First-principles data

Within r2SCAN, Mg3NbIr4 (space group I41/amd) is found to have a mass per unit volume of 12.89 g/cm^3, a mean nearest-neighbour distance of 2.686 Å, a lattice parameter along the a axis of 6.229 Å and a c of 12.41 Å.